Compound & Symmetry & Functional & Result \\
\hline
orthorhombic Co$_{3}$ErSi$_{2}$ & Imma, No. 74 & DFT-r2SCAN & Bader volume averaged over Er sites 14.5 Å3; Bader volume averaged over Co sites 13.4 Å3; Bader volume averaged over Si sites 11.9 Å3 \\
hexagonal SnIrCa & P$\bar{6}$2m, No. 189 & DFT-r2SCAN & Bader volume averaged over Ca sites 13.0 Å3; Bader volume averaged over Ir sites 28.9 Å3; Bader volume averaged over Sn sites 22.2 Å3 \\
Sc4Pd5Pt4 & I4/m & DFT-r2SCAN & Bader volume averaged over Sc sites 9.8 Å3; Bader volume averaged over Pd sites 17.8 Å3; Bader volume averaged over Pt sites 20.8 Å3 \\
orthorhombic Sn$_{3}$BaS$_{4}$ & Cmcm, No. 63 & r2SCAN+rVV10 & Bader volume averaged over Ba sites 27.1 Å3; Bader volume averaged over Sn sites 26.0 Å3; Bader volume averaged over S sites 29.8 Å3 \\
Ta6FeRu & I4/mmm & DFT-r2SCAN & Bader volume averaged over Ta sites 16.5 Å3; Bader volume averaged over Fe sites 14.4 Å3; Bader volume averaged over Ru sites 19.5 Å3 \\
CaMg2In4 & I4/mmm & DFT-r2SCAN & Bader volume averaged over Ca sites 16.1 Å3; Bader volume averaged over Mg sites 8.2 Å3; Bader volume averaged over In sites 35.5 Å3 \\
Y3FeC3 & Cmcm & DFT-r2SCAN & Bader volume averaged over Y sites 15.0 Å3; Bader volume averaged over Fe sites 15.2 Å3; Bader volume averaged over C sites 17.0 Å3 \\
trigonal In$_{2}$Cs$_{3}$F$_{9}$ & P$\bar{3}$m1, No. 164 & DFT-r2SCAN & Bader volume averaged over Cs sites 33.7 Å3; Bader volume averaged over In sites 11.3 Å3; Bader volume averaged over F sites 16.2 Å3 \\